Simulation summary

With PBE, we obtain for KMnCrCl6 [Pc, monoclinic] a density of 2.67 g/cm³, an energy above competing phases of 88 meV/atom and a cohesive energy of 3.21 eV/atom. With r2SCAN, we obtain for Co5(PO4)3 [C2, monoclinic] a density of 3.50 g/cm³, a cohesive energy of 5.09 eV/atom and a states at Fermi level of 0.17 per eV per atom. Calculations on TiTaB3 [Cmcm, orthorhombic] with PBE yield a density of 8.94 g/cm³, an energy above competing phases of 15 meV/atom, a cohesive energy of 7.39 eV/atom and a states at Fermi level of 0.16 per eV per atom. Calculations on powellite (CaMoO4) with r2SCAN yield a density of 4.27 g/cm³ and a cohesive energy of 5.93 eV/atom. In the lab, it shows a density of 4.35 g/cm³ (tetragonal, 298 K). With r2SCAN, we obtain for SmAgSb2 [P4/nmm] a density of 8.22 g/cm³, an energy above competing phases of -44 meV/atom and a states at Fermi level of 0.20 per eV per atom. With r2SCAN, we obtain for Ba4Fe3TiO12 [Im-3, cubic] a density of 6.35 g/cm³ and a cohesive energy of 5.54 eV/atom. Calculations on KBaCo2O4 [P21] with r2SCAN+U yield a density of 4.60 g/cm³ and an energy above competing phases of 37 meV/atom. Calculations on L10 MnGa with PBE yield a density of 7.71 g/cm³, an energy above competing phases of 10 meV/atom, a cohesive energy of 3.37 eV/atom and a states at Fermi level of 0.47 per eV per atom. With PBE, we obtain for FeO(OH) [P212121, orthorhombic] a density of 2.64 g/cm³, an energy above competing phases of 42 meV/atom and a cohesive energy of 4.51 eV/atom. In the lab, FeO(OH) (goethite (α), Pnma) shows a density of 4.3 g/cm³. Calculations on HfGeTe3 [R-3, rhombohedral] with r2SCAN+rVV10 yield a density of 6.91 g/cm³, an energy above competing phases of 138 meV/atom and a cohesive energy of 4.13 eV/atom. With r2SCAN+rVV10, we obtain for HgP2N4 [Ama2, orthorhombic] a density of 6.66 g/cm³, an energy above competing phases of 79 meV/atom and a cohesive energy of 4.14 eV/atom. With r2SCAN+rVV10, we obtain for Mn5Co3Si2 [I41md, tetragonal] a density of 7.10 g/cm³, a cohesive energy of 4.50 eV/atom and a states at Fermi level of 0.50 per eV per atom. With r2SCAN, we obtain for Sc5NiSn3 [P63/mcm, hexagonal] a density of 5.48 g/cm³, an energy above competing phases of 25 meV/atom, a cohesive energy of 4.53 eV/atom and a states at Fermi level of 0.66 per eV per atom. Calculations on CoCrO4 [Cmcm, orthorhombic] with r2SCAN+U yield a density of 4.07 g/cm³ and an energy above competing phases of -40 meV/atom. Experimentally, CoCrO4 (phase not stated) has a density of 4 g/cm³ (298 K). Calculations on CsCoCl3 [P63/mmc, hexagonal] with r2SCAN yield a density of 3.63 g/cm³ and a cohesive energy of 3.44 eV/atom. Calculations on (H3O)KSO4 [Cc] with r2SCAN+rVV10 yield a density of 2.19 g/cm³, an energy above competing phases of 42 meV/atom and a cohesive energy of 4.00 eV/atom.